Computed values

amorphous Al2O3 with 7.2 OH per nm², surface O atom (bonded to H and 2 Al; donating an H bond to O; 2.5 Å below the adsorbate-free surface's top heavy atom) beside intact adsorbed TaF5, coverage 0.90 per nm²
functional: PBEsol ΔSCF on r2SCAN+rVV10 geometries
remark: its lab check passed, but had no case like this; one small patch, and a learned potential made the glass; the surface is metastable, as it has a lower form; a bond of the surface opens
O 1s XPS binding energy referred to the vacuum level of the surface before adsorption and calibrated to a single measured peak: 538.12 eV
ΔEB(O 1s) relative to the substrate line: 2.08 eV

amorphous SiO2 of low density, one N2 molecule
functional: r2SCAN+rVV10
remark: not checked against measurements; the glass is a bond-switching model; in some cells one of the path's saddles is unconfirmed, so the barrier may be too low, or the top is approximate, as no saddle converged, or what the saddle joins is unconfirmed, or the barrier is only a lower bound for its path
energy barrier for permeation from the gas phase to the highest saddle point on the most favourable path through the glass, median across 5 simulation cells: -0.08 eV
median ZPE-corrected permeation barrier over 5 cells, from the free gas to the highest point of the easiest path through the amorphous network: -0.06 eV
median diffusion barrier over 5 cells (highest point on the lowest-barrier path through the glass, relative to the lowest-energy site): 0.19 eV
E_diff incl. ZPE (top of easiest path through the glass vs. lowest site, median of 5 cells): 0.20 eV

bare (110) face of tungsten, methoxo(methyl)bis(methylcyclopentadienyl)hafnium adsorbed on a full inhibitor layer of bis(dimethylamino)dimethylsilane (bound by SiMe2(NMe2)2 → SiC4H12N* + C2H6N*; 1.3 per nm²), less one molecule per cell,, A = 1.48 nm² per cell
functional: transition-state theory on r2SCAN+rVV10
remark: not checked against measurements; with estimated vibrations
Ea(molecular desorption, 250 °C) in the Arrhenius rate law: 2.13 eV
log10 of the pre-exponential factor for molecular desorption in s⁻¹ at 250 °C: 22.1
log10(k_des/s⁻¹) for molecular desorption at 150 °C: -3.2
log10(k_des/s⁻¹) for molecular desorption at 250 °C: 1.6
log10(k_des/s⁻¹) for molecular desorption at 350 °C: 4.9

thermal ALD of Ru on Ru(0001) from Ru(EtCp)2, then H2, doses: 10 Pa for 2 s then 100 Pa for 10 s, with 5 s purges
functional: a mean-field microkinetic model on RPBE//rev-vdW-DF2 (worse than guessing on published processes)
remark: this model missed its lab check; the model has no sink for the precursor's carbon, so any that stays limits growth; no growth of Ru; that may be false, as this functional puts deposition too far uphill
net number of Ru atoms deposited per unit area per cycle at 100 °C: 0.00 atoms/nm²
net number of Ru atoms deposited per unit area per cycle at 200 °C: 0.00 atoms/nm²
net number of Ru atoms deposited per unit area per cycle at 300 °C: 0.00 atoms/nm²
net number of Ru atoms deposited per unit area per cycle at 400 °C: 0.00 atoms/nm²

HfSi(210) surface reaction SiH2Cl2* → SiHCl2* + H* (Si-terminated slab, cell edges b < c < a)
functional: rev-vdW-DF2
remark: this method missed its lab check; it probably has a faster way to split
ETS − EIS, with the adsorbed reactant as initial state: 0.20 eV
transition-state energy relative to the gas-phase reactant: -1.54 eV

two-atom system of uncharged P and La in free space, collision: head-on, energy: CM frame, electronic state: lowest found
functional: scalar-relativistic ωB97M-V
remark: not checked against measurements
minimum approach distance at an energy of 1 eV: 1.816 Å
minimum approach distance at an energy of 3 eV: 1.749 Å
minimum approach distance at an energy of 10 eV: 1.604 Å
minimum approach distance at an energy of 30 eV: 1.399 Å
minimum approach distance at an energy of 100 eV: 1.114 Å
minimum approach distance at an energy of 300 eV: 0.824 Å

low-density amorphous structure of InGaZnO4 at 5.53 grams per cubic centimetre, In atom (with a share of the trapped electrons; neighbours O at 2.08, 2.09 and 2.18 Å; nearest metal Ga at 2.60 Å; 2.91 Å from the defect) at interstitial H (charge -1; as a hydroxyl; nearest metals Zn at 2.3 Å, In at 2.6 Å, Zn at 2.9 Å, In at 2.9 Å and Ga at 2.9 Å)
functional: HSE06 on r2SCAN geometries
remark: such values missed their lab check, which had only other elements; a learned potential made the glass; metals trap two of the electrons, and in HSE06 such forms are almost never as stable as charge +1
¹¹⁵In C_Q: -447 MHz
EFG asymmetry parameter η: 0.35

gas-phase oxidative addition WCp2 + SiH2Cl2 → WH(SiHCl2)Cp2
functional: ωB97X-D3(BJ)
Si···H separation in the product after cleavage of this bond: 2.48 Å
MBO(Si···H) for the cleaved bond in the product: 0.02
distance between the newly bonded W and Si atoms in the product: 2.47 Å
Mayer's bond order for the new tungsten-silicon bond in the reaction product: 0.95
distance between the newly bonded W and H atoms in the product: 1.70 Å
Mayer's bond order for the new tungsten-hydrogen bond in the reaction product: 0.84

amorphous ternary oxide containing indium and gallium in a mole ratio of 3 to 1, O atom (bonded to 4 In; 3.80 Å from the defect) at an O vacancy (charge +2; the missing O was bonded to 4 In; nearest metals In at 2.4 Å, In at 2.5 Å, In at 2.6 Å, In at 3.1 Å and In at 3.2 Å)
functional: LAK on r2SCAN geometries
remark: such values missed their lab check; a learned potential made the glass; includes a lasting rearrangement of the glass
¹⁷O QCC (C_Q): -1.52 MHz

beta-Si3N4, Y-on-Si substitution (Y_Si), ground-state configuration in each charge state
functional: r²SCAN
remark: the supercell may bias an open shell's anisotropy; not checked against measurements
slope of the defect formation energy versus biaxial strain in the (001) plane (tensile positive) for charge state 0: -420 meV/%
strain derivative of the defect formation energy for uniaxial stress along [100] (tensile strain positive), charge state 0, minimum over defect orientations: -202 meV/%
dE_f/dε for uniaxial stress ∥ [100] (ε > 0 in tension, q = 0, max. over orientations): -61 meV/%

WF6 on 1 ML OH-capped 4H-SiC(0001) (one OH atop each top Si), molecular adsorption, coverage 1.02 nm⁻²
functional: r2SCAN+rVV10
remark: an idealized termination
net atoms-in-molecules (Bader) charge on the adsorbate: -0.01 e
vacuum level shift upon adsorption: -0.03 eV

Ni(PF3)4* → Ni(PF3)3* + PF3* on the Al/Ni-terminated NiAl(110) surface with 12.2 preadsorbed Al atoms/nm², in-plane cell area 1.64 nm²
functional: harmonic transition-state theory on RPBE//rev-vdW-DF2
remark: may be too fast, as any rise to the separated fragments isn't counted; the reactant is unbound in this method, so this means little
log10 of the rate constant of the forward reaction in s⁻¹ at 200 °C: -4.0
log10 of the rate constant of the forward reaction in s⁻¹ at 300 °C: -1.0
log10 of the rate constant of the forward reaction in s⁻¹ at 400 °C: 1.0

reaction Mo((CH3)3CN)2(C2H5)Cl* → Mo((CH3)3CN)2(C2H4)Cl* + H* on Mo(110)
functional: harmonic transition-state theory on r2SCAN+rVV10//rev-vdW-DF2
remark: the same calculation in rev-vdW-DF2 missed its lab check on barriers
log10 of the site-normalized backward rate constant in s⁻¹ at unit coverages, 300 °C: 1.7

otherwise H-covered Si(111), band of the Si-H stretch of SiH bonded to three Si (one mode per cell) at the reacting site after the step PH3(g) → PH2* + H* (at two neighbouring top atoms (bare Si and bare Si)), 1.2 nm² cell
functional: rev-vdW-DF2
remark: the product may have lower forms
harmonic wavenumber: 2072 1/cm

amorphous ternary oxide containing indium and zinc in a mole ratio of 5 to 1, Zn atom (bonded to 5 O; 3.50 Å from the defect) at an O vacancy holding one H (charge +1; as H on metal; the missing O was bonded to 3 In; nearest metals In at 2.1 Å, In at 2.3 Å, In at 2.5 Å, In at 3.1 Å and In at 3.2 Å)
functional: HSE06 on r2SCAN geometries
remark: such values missed their lab check; a learned potential made the glass
⁶⁷Zn quadrupole coupling C_Q (eQV_zz/h): 32.4 MHz

(111) surface of copper, initially bare, with 4.6 chlorine atoms added per square nanometer, recoil ejection of CuCl from the surface, kick along the outward normal to the group CuCl as a whole with ligands that it shared with its neighbours, which has 9 Cu-Cu and 2 Cl-Cu bonds to the surface and whose Cu lies 1.82 Å below the highest atom, 0.66 nm² cell at 0 K, one trajectory after a recoil of 5.135 eV
functional: r2SCAN molecular dynamics
force on CuCl at 16.71 fs (positive back toward the surface): 1.65 eV/Å
force on CuCl at 34.4 fs (positive back toward the surface): 1.69 eV/Å
force on CuCl at 56.17 fs (positive back toward the surface): 1.61 eV/Å
force on CuCl at 79.01 fs (positive back toward the surface): 1.45 eV/Å
force on CuCl at 106.93 fs (positive back toward the surface): 1.27 eV/Å
force on CuCl at 142.66 fs (positive back toward the surface): 0.79 eV/Å

monoclinic HfO2 (P21/c), 50% Zr on cation sites, with adjacent dopant planes stacked along the polar phase's c axis, σ = 0, Hf16Zr16O64 supercell
functional: r2SCAN+rVV10
one third of the trace of the static dielectric tensor at fixed strain: 18.5
lowest principal static dielectric constant at constant strain: 15.1
middle principal static relative permittivity at fixed strain: 19.3
ε_max^S (static, largest principal value): 21.1

zinc-blende GeSi in F-43m, interstitial P
functional: G0W0@r2SCAN + r2SCAN relaxation energies
remark: a lower state may be missing; a charge may not be stable; not converged with the cell's size; not checked against measurements
E(+/0) - E_VBM: 0.55 eV
E(0/-) - E_VBM: 0.72 eV

amorphous In2O3 (a-In2O3), O atom (bonded to 4 In; 3.11 Å from the defect) at an O vacancy (charge 0; the missing O was bonded to 3 In; nearest metals In at 1.9 Å, In at 2.4 Å, In at 3.1 Å, In at 3.7 Å and In at 3.8 Å)
functional: r²SCAN
remark: such values missed their lab check; a learned potential made the glass; the structure isn't a minimum in HSE06; it may ionize in a larger cell; includes a lasting rearrangement of the glass
¹⁷O QCC (C_Q): 2.03 MHz
EFG asymmetry parameter η: 0.76

amorphous ternary oxide containing gallium and zinc in a mole ratio of 1 to 1, O atom (neighbours Ga at 1.80 Å (which has 4 O), Zn at 1.88 Å (4 O), Zn at 2.03 Å (4 O)), non-defective cell, melt-quench realization 2
functional: HSE06 ΔSCF on r2SCAN geometries
remark: not checked against measurements; a learned potential made the glass
XPS chemical shift ΔEb of the O 1s level relative to its mean in the defect-free film: -0.23 eV

free-standing β-Ga2O3 (-201) slab (C2/m phase) with 10 cation layers, hkl relative to a 12.2 Å × 3.0 Å × 5.8 Å cell, unpassivated
functional: r2SCAN+rVV10
remark: not checked against measurements
surface formation energy (mean of both faces): 1.30 J/m^2
energy relative to the bulk β (C2/m) phase: 181.4 meV per cation
magnitude of the vacuum-level step across the film: 0.00 eV

the reaction Ti(N(CH3)2)2(NH)Cl2* → Ti(N(CH3)2)2Cl2* + NH* on N/Ti-terminated TiN(100)
functional: optB88-vdW//rev-vdW-DF2
remark: the same calculation in rev-vdW-DF2 missed its lab check
ETS − EIS, with the adsorbed reactant as initial state: 2.16 eV

Hf + NH3 dissociation channel of the isolated Hf(NH3) molecule
functional: PBE0-D3(BJ)//ωB97X-D3(BJ)
remark: not checked against measurements; an atom's spin-orbit lowering may be too small
D_0: 0.66 eV

gaseous GaHMe2, name: hydridodimethylgallium
functional: ωB97M-V without VV10//ωB97X-D3(BJ)
permanent dipole moment (PDM): 0.56 D